Calculations on a (001)-oriented surface of MoPt2-type VPt$_{2}$ (slab thickness = 8.4 Å) with MEAM (force field) yield a specific surface energy of 2.90 J m⁻².
With PET-OMat-S (machine-learned potential), we obtain for the (10-10) surface of wurtzite AlAs (P63mc) (13.9 Å film) a specific surface energy of 0.63 J m⁻².
Calculations on a (11$\bar{2}$0)-oriented surface of InAlO$_{3}$ (No. 161) (slab thickness = 10.3 Å) with PBE+D3 (remark: doubtful: it includes the strain energy of another functional's geometry) yield a specific surface energy of 1.48 J m⁻².
With DFT (PBEsol), we obtain for a (110)-oriented surface of CsCl-type ScRh (slab thickness = 9.0 Å) a specific surface energy of 1.79 J m⁻².
Calculations on the (110) surface of rock-salt ZnO (Fm-3m) (9.2 Å film) with MACE-MPA-0+D3(BJ) (machine-learned potential) yield a specific surface energy of 1.82 J m⁻².
With DFT (PBEsol), we obtain for the (11-20) surface of GaInAsSb (P3m1) (4.3 Å film) a specific surface energy of 0.43 J m⁻².
Calculations on a (001)-oriented surface of B1 ZrC (slab thickness = 14.0 Å) with DFT (PBE) (remark: doubtful: it includes the strain energy of another functional's geometry) yield a specific surface energy of 1.57 J m⁻². Experiment gives ZrC (Fm-3m) a mean surface energy of 0.9 J/m².
Calculations on a (11$\bar{2}$0)-oriented surface of ScAl$_{3}$N$_{4}$ (No. 156) (slab thickness = 4.8 Å) with SevenNet-0+D3(BJ) (machine-learned potential) yield a specific surface energy of 2.15 J m⁻².
With DFT (PBE), we obtain for a (010)-oriented surface of VSi (No. 38) (slab thickness = 6.0 Å) a specific surface energy of 2.08 J m⁻².
With DFT (PBEsol), we obtain for a (11$\bar{2}$0)-oriented surface of CsKBr$_{2}$ (No. 164) (slab thickness = 9.4 Å) a specific surface energy of 0.18 J m⁻².
With PET-OMat-S (machine-learned potential), we obtain for a (100)-oriented surface of Sc$_{2}$InN$_{3}$ (No. 12) (slab thickness = 4.7 Å) a specific surface energy of 2.16 J m⁻².
With LDA (VWN), we obtain for a (100)-oriented surface of TiMo (No. 65) (slab thickness = 11.1 Å) (remark: doubtful: it includes the strain energy of another functional's geometry) a specific surface energy of 2.85 J m⁻².
With revPBE, we obtain for a (111)-oriented surface of Na$_{2}$Te (No. 225) (slab thickness = 4.1 Å) (remark: doubtful: it includes the strain energy of another functional's geometry) a specific surface energy of 0.13 J m⁻².
With PET-OMat-S (machine-learned potential), we obtain for a (100)-oriented surface of PtNiSiGe (No. 4) (slab thickness = 10.8 Å) a specific surface energy of 1.45 J m⁻².
With SevenNet-0 (machine-learned potential), we obtain for a (110)-oriented surface of B2 AgCd (slab thickness = 11.7 Å) a specific surface energy of 0.59 J m⁻².
With WC, we obtain for a (100)-oriented surface of tetragonal WSi$_{2}$ (slab thickness = 6.5 Å) (remark: doubtful: it includes the strain energy of another functional's geometry) a specific surface energy of 2.93 J m⁻².